DFT results

Cd3ZnSe4 [P3m1], (11-20) surface, 8.4 Å film by HSE06@PBE → electron affinity 3.92 eV